Calculated properties

Q: What does HSE06 give for monoclinic La₂CuPtO₆ (P2₁/m)?
A: The highest Cu on-site moment magnitude within atom-centered spheres is 0.69 Bohr magnetons.

Task: estimate the r2SCAN result for orthorhombic TmAl (Pbcm).
Answer: shear modulus 49.8 GPa, E 121 GPa, Poisson's ratio (μ) 0.22, theoretical density 7.28 g/cm^3, bulk modulus 71.7 GPa and universal anisotropy index A^U 0.16
In the lab, TmAl (phase not stated) shows a density of 7.215 g/cm³ (X-ray density).